Computed values

formula & space group & method & result \\
\hline
Ti₈ON₇ & Fm3̄m, No. 225 & r2SCAN+rVV10 & density ρ 5.44 g cm⁻³; decomposition energy ΔEd (compound minus competing phases) 2 meV per atom; crystal binding energy relative to isolated atoms 6.86 eV/atom; DOS at EF 0.39 per eV per atom \\
Mn₆ZrGe₆ & P6/mmm, No. 191 & r2SCAN & magnetization M 0.00 μB per atom \\